Simulation summary

We ran GGA-PBEsol on Au₅In in P6̄m2 and found that its resistivity at 300 K is 6.7 μΩ cm.